Computed values

## K<sub>4</sub>Ni<sub>3</sub>O<sub>7</sub> (C2)
r2SCAN+U results
crystallographic density D<sub>x</sub>: 3.21 g/cm^3